DFT results

SevenNet-0 (machine-learned potential) predicts that a neutral Nb-on-Ta antisite defect in tetragonal B2 Nb1 O8 Ta1 (No. 119) (48-atom supercell, referenced to the pure elements) has an energy of formation of 1.16 eV.
r²SCAN gives a neutral Ba vacancy defect in cubic Ba1 F3 Li1 (No. 221) (40-atom supercell, referenced to the pure elements) an energy of formation of 14.25 eV.
AM05 predicts that a neutral Al-on-In antisite in Sc2InAl2N5 (R3m) (40-atom cell, from the pure elements) (remark: doubtful: it includes the strain energy of another functional's geometry) has an energy of formation of -2.83 eV.
PET-MAD-S 1.6 (machine-learned potential) gives a neutral C interstitial defect in cubic Mg4 Na1 Sc1 (No. 216) (24-atom supercell, referenced to the pure elements) an energy of formation of 0.74 eV.
LDA predicts that a neutral Se vacancy defect (next to 3 Ta) in hexagonal Mo1 Se4 Ta1 (No. 187) (24-atom supercell, referenced to the pure elements) (remark: doubtful: it includes the strain energy of another functional's geometry) has an energy of formation of 2.94 eV.
rev-vdW-DF2 predicts that a neutral H interstitial defect in trigonal Mo4 S3 Te5 (No. 156) (36-atom supercell, referenced to the pure elements) has an energy of formation of 0.42 eV.
MACE-MPA-0+D3(BJ) (machine-learned potential) gives a neutral Te-on-Mo antisite defect (site 4 of 4) in trigonal Mo4 Se7 Te1 (No. 156) (48-atom supercell, referenced to the pure elements) an energy of formation of 3.98 eV.
r²SCAN predicts that a neutral B interstitial in Ti3MoAl8 (Imm2) (24-atom cell, from the pure elements) (remark: doubtful: it includes the strain energy of another functional's geometry) has an energy of formation of 0.63 eV.
GGA-PBE gives a neutral Li interstitial in InGa4AlN6 (P3m1) (36-atom cell, from the pure elements) an energy of formation of 0.93 eV.
SevenNet-0 (machine-learned potential) predicts that a neutral Ga-on-Y antisite in YCoGa5 (P4/mmm) (28-atom cell, from the pure elements) has an energy of formation of 2.66 eV.
SevenNet-l3i5 (machine-learned potential) gives a neutral O interstitial defect in trigonal Cd1 Mg1 S2 (No. 156) (36-atom supercell, referenced to the pure elements) an energy of formation of -0.49 eV.
LAK gives a neutral Si vacancy defect (site 2 of 2) in alpha-Si3N4 (28-atom host supercell, N-rich regime) (remark: doubtful: it includes the strain energy of another functional's geometry) an energy of formation of 8.50 eV.
r²SCAN predicts that a neutral Ga vacancy defect (site 1 of 2) in orthorhombic Ga1 N2 Sc1 (No. 74) (32-atom supercell, referenced to the pure elements) has an energy of formation of 6.16 eV.
r²SCAN predicts that a neutral O vacancy defect (site 2 of 3) in triclinic Mg1 O3 Ti1 (No. 2) (30-atom supercell, referenced to the pure elements) has an energy of formation of 6.83 eV.
PBE+D3(BJ) gives a neutral In vacancy defect in hexagonal Ga1 In1 Te2 (No. 187) (32-atom supercell, referenced to the pure elements) an energy of formation of 1.85 eV.
SevenNet-0 (machine-learned potential) gives a neutral Cd-on-Mg antisite defect (site 2 of 2) in rhombohedral Cd1 Mg2 O5 Zn2 (No. 160) (30-atom supercell, referenced to the pure elements) an energy of formation of 3.34 eV.